DFT results

- CdZn4Se5 (space group I-4m2): r2SCAN meta-GGA static dielectric constant 9.7
- C$_{12}$H$_{16}$K$_{2}$N$_{12}$O$_{16}$Zn (space group C2/m): r2SCAN and r2SCAN+rVV10 static dielectric constant 5.0
- Rb$_{3}$BP$_{2}$ (space group C2/c): r2SCAN and r2SCAN+rVV10 static dielectric constant 7.8
- Ca$_{3}$IrO$_{6}$ (space group R$\bar{3}$): r2SCAN and HSE06 static dielectric constant 12.0